First-principles data

Formula; Symmetry; Case; Method; Remark; Result
CHfNZr; P3m1; W on the Hf site (next to 6 C), substituted fraction x = 1/8; PET-OMAD-S (machine-learned potential); -; energy of substitution 0.95 eV
S10Sn2Ti2Zr; P3m1; neutral Li at an interstitial site, 45 atoms per supercell; r2SCAN+D3(BJ); doubtful; theoretical largest Eg near the Fermi energy 0.426 eV
Al2Au2Y; I4/mmm; -; rVV10; doubtful: it includes the strain energy of another functional's geometry; formation energy from the elements -0.66 eV/atom
AsIrSb(100) surface; P21/c; 11.6-Å-thick slab; r2SCAN+D3(BJ)-ATM; -; ionisation energy 4.93 eV
Cd2MgSe3(10-10) surface; P-3m1; 10.3-Å-thick slab; HSEsol; -; theoretical direct band gap 1.175 eV
CrTi3Zr2; P63/mmc; -; HSE06; -; N(E) within ~0.4 eV of EF 0.906 states/eV per atom
Hf2PbC; P63/mmc; -; r2SCAN+rVV10+SOC; doubtful: it includes the strain energy of another functional's geometry; formation energy from the elements -0.78 eV/atom
Co2Fe3Ni4Pt3; Pmm2; -; r2SCAN; -; "length of lattice vector a 3.647 Å; cell parameter along the b axis 3.715 Å; unit-cell edge length c 10.87 Å"
W7MoN8; P2; -; r2SCAN; -; "length of lattice vector a 5.698 Å; cell parameter along the b axis 4.940 Å; unit-cell edge length c 6.450 Å"
Mg6Pd5Sn(001) surface; Immm; 13.3-Å-thick slab; HISS; doubtful; N(E) within ~0.2 eV of EF 0.294 states/eV per atom
RbScTe2; R-3m; -; r2SCAN+D3(BJ)-ATM; -; hole effective mass mh* harmonically averaged over directions 0.314 m0
Ag15BiIn4; P4/mmm; -; r2SCAN+SOC; doubtful; N(E) within ~0.4 eV of EF 0.304 states/eV per atom
O16PdSi7; P1; distant pair; PBEsol; doubtful: the cells may differ in a second way, such as a distortion that only some of them made, so their differences needn't come from the stated change; pair interaction energy (negative = attractive) -0.261 eV
TiIn; Pmma; (100) surface, 9.7 Å film; PBEsol+DMFT; -; "largest screened d-shell local moment in the paramagnetic phase 0.800 μB; largest unscreened (instantaneous) d-shell local moment 1.808 μB; mass enhancement m*/m 1.721"
BaPtZn; P63/mmc; neutral missing Zn atom, 24 atoms per supercell; HSE06; doubtful; N(E) within ~0.4 eV of EF 0.348 states/eV per atom
stishovite (SiO2); P42/mnm; As substituting for Si, 1 in 8; PBEsol+D3; doubtful; "net spin magnetic moment per cell 0.500 μB; largest on-site spin moment 0.153 μB"